TaNbSn4 in I422 by PBEsol -> density of states within about 0.2 eV of the Fermi level 0.590 states/eV per atom, shear modulus (Hill average) 59.41 GPa, Young's modulus (Hill average) 151.1 GPa, elastic constant C11 184.2 GPa, elastic constant C12 67.82 GPa, elastic constant C13 73.90 GPa
cubic strontium scandium copper oxide Sr2ScCuO6 in Fm-3m by vdW-DF -> density of states within about 0.2 eV of the Fermi level 0.559 states/eV per atom
tetragonal Sr5Pd intermetallic in P4/mmm by r2SCAN+D3(BJ)-ATM -> density of states within about 0.2 eV of the Fermi level 0.873 states/eV per atom
trigonal Mg6Co2Ag intermetallic in P-3m1 by LDA -> density of states within about 0.2 eV of the Fermi level 0.684 states/eV per atom, spin polarisation near the Fermi level -9.11 %, largest spin moment on one atom 0.425 μB
hexagonal BaRh3Sn2 intermetallic in P6/mmm by PBEsol -> density of states within about 0.2 eV of the Fermi level 0.378 states/eV per atom, shear modulus (Hill average) 62.82 GPa, Young's modulus (Hill average) 160.1 GPa, elastic constant C11 174.4 GPa, elastic constant C12 52.26 GPa, elastic constant C13 101.8 GPa
rhombohedral scandium titanium phosphide ScTiP2 in R-3m, on the lattice of ScHfP2 by N12 -> density of states within about 0.2 eV of the Fermi level 0.544 states/eV per atom, mean Fermi velocity 4.060 10⁵ m/s
ScMnGe in P-62m by PBEsol+SOC -> density of states within about 0.2 eV of the Fermi level 0.962 states/eV per atom, largest spin moment on one atom 2.891 μB, largest orbital moment on one atom, in size 0.017 μB
linzhiite (iron disilicide) by MVS -> density of states within about 0.2 eV of the Fermi level 0.410 states/eV per atom, mean Fermi velocity 2.160 10⁵ m/s
tetragonal CoNiCu intermetallic in P4/nmm by r²SCAN -> density of states within about 0.2 eV of the Fermi level 0.707 states/eV per atom, spin polarisation near the Fermi level -55.84 %, largest spin moment on one atom 1.918 μB
rhombohedral B2BaO6Sc in R-3 by r2SCAN-L -> density of states within about 0.2 eV of the Fermi level 0.517 states/eV per atom
tetragonal Ba2Au4Zn3Ga intermetallic in P-4m2 by WC -> density of states within about 0.2 eV of the Fermi level 0.446 states/eV per atom
tetragonal calcium niobium oxide Ca2NbO4 in I4/mmm, on the lattice of Sr2NbO4 by HSE06 -> density of states within about 0.2 eV of the Fermi level 0.373 states/eV per atom
tetragonal VCoFe intermetallic in P4/nmm by PBEsol -> density of states within about 0.2 eV of the Fermi level 1.019 states/eV per atom, spin polarisation near the Fermi level -35.21 %, largest spin moment on one atom 1.974 μB, magnetocrystalline anisotropy (positive for an easy axis) -0.006 meV/atom, magnetocrystalline anisotropy per volume (positive for an easy axis) -0.086 MJ/m³, orbital moment of the most magnetic element 0.032 μB
cubic manganese cobalt germanide MnCo2Ge in Fm-3m, +1% biaxial strain in the (111) plane by rVV10 -> density of states within about 0.2 eV of the Fermi level 0.324 states/eV per atom, mean Fermi velocity 4.997 10⁵ m/s, spin polarisation near the Fermi level 99.02 %, largest spin moment on one atom 2.962 μB; vs measured: unstrained MnCo2Ge (L21, Fm-3m): ordered moment = 3.6 μB (for Mn)
tetragonal calcium iron nickel silicide CaFeNiSi2 in I-4m2 by PBEsol (remark: doubtful: the average over energy may be far from the value at the Fermi level itself, and can even change the other way) -> density of states within about 0.2 eV of the Fermi level 0.485 states/eV per atom
tetragonal SrMg2Ag4 intermetallic in I4/mmm by HSE06 (remark: doubtful) -> density of states within about 0.2 eV of the Fermi level 0.219 states/eV per atom
Cr3Ge in Fm-3m by LDA+SOC -> density of states within about 0.2 eV of the Fermi level 1.123 states/eV per atom, largest spin moment on one atom 0.000 μB
rhenium molybdenum sulfide ReMoS4, 2D form by r²SCAN -> density of states within about 0.2 eV of the Fermi level 0.595 states/eV per atom
cubic TiCu5 intermetallic in F-43m by PBEsol -> density of states within about 0.2 eV of the Fermi level 0.705 states/eV per atom, shear modulus (Hill average) 69.68 GPa, Young's modulus (Hill average) 182.8 GPa, elastic constant C11 238.2 GPa, elastic constant C12 123.1 GPa, elastic constant C44 79.17 GPa
tetragonal Ta8Co intermetallic in I4/mmm, -3% biaxial strain in the (001) plane, other dimensions held by r²SCAN -> density of states within about 0.2 eV of the Fermi level 0.735 states/eV per atom, mean in-plane stress, positive in tension -16.21 GPa
trigonal N2TeZr2 in P-3m1, +0.75% uniaxial strain along [11-20] by r²SCAN -> density of states within about 0.2 eV of the Fermi level 0.107 states/eV per atom, energy relative to the unstrained cell 0.486 meV/atom, uniaxial stress, positive in tension 1.317 GPa
rhombohedral platinum selenide Pt2Se3 in R-3m, -3% biaxial strain in the (0001) plane, other dimensions held by rev-vdW-DF2 -> density of states within about 0.2 eV of the Fermi level 0.289 states/eV per atom, energy relative to the unstrained cell 27.75 meV/atom, mean in-plane stress, positive in tension -7.700 GPa
cubic TiFeNiZn intermetallic in F-43m by mBEEF -> density of states within about 0.2 eV of the Fermi level 0.226 states/eV per atom, mean Fermi velocity 2.373 10⁵ m/s
hexagonal tungsten titanium telluride W2TiTe6 in P-6m2 by MS1 -> density of states within about 0.2 eV of the Fermi level 0.172 states/eV per atom
Hf3Pd2Al3 in P-62m by TM -> density of states within about 0.2 eV of the Fermi level 0.573 states/eV per atom
tetragonal GePbTe6 in P4/mmm, +0.8% biaxial strain in the (110) plane by PBEsol -> density of states within about 0.2 eV of the Fermi level 0.402 states/eV per atom, mean in-plane stress, positive in tension 0.405 GPa
Mg2CoAl in P63/mmc, on the lattice of Mg2PtAl by HSE06 -> density of states within about 0.2 eV of the Fermi level 0.584 states/eV per atom, shear modulus (Hill average) 24.70 GPa, Young's modulus (Hill average) 64.51 GPa, elastic constant C11 95.09 GPa, elastic constant C12 51.27 GPa, elastic constant C13 41.25 GPa
hexagonal cadmium scandium hafnium oxide CdSc2HfO6 in P-6m2 by r²SCAN -> density of states within about 0.2 eV of the Fermi level 0.101 states/eV per atom
monoclinic molybdenum diselenide (MoSe2) in P21/m by rev-vdW-DF2 (remark: doubtful: the average over energy may be far from the value at the Fermi level itself, and can even change the other way) -> density of states within about 0.2 eV of the Fermi level 0.244 states/eV per atom
trigonal S2Se2Te2Zr3 in P3m1 by vdW-DF -> density of states within about 0.2 eV of the Fermi level 0.199 states/eV per atom
hexagonal CeNiAl intermetallic in P-62m by AM05 (remark: doubtful: the average over energy may be far from the value at the Fermi level itself, and can even change the other way) -> density of states within about 0.2 eV of the Fermi level 1.491 states/eV per atom
HfFeCoIn in F-43m by LDA -> density of states within about 0.2 eV of the Fermi level 0.304 states/eV per atom, mean Fermi velocity 2.392 10⁵ m/s